{"compound": "In3SbS6", "space_group": "P21/m", "system": "neutral S vacancy", "method": "r2SCAN+rVV10", "change in net spin moment caused by a single vacancy [Bohr magnetons]": 0.00}